Crystal & System & Theory & Remark & Length of the new Ga-O bond in the product [Å] \\
\hline
amorphous HfO2 with 6.7 OH per nm² & reaction O-H* + GaCl3 → O-GaCl2* + HCl, 1.19 nm² cell & r2SCAN+rVV10 & one patch of a glass that a learned potential made & 1.84 \\